* InAlPSb (Pmm2, no. 25), -2% biaxial strain in the (001) plane: r2SCAN theoretical band gap 0.54 eV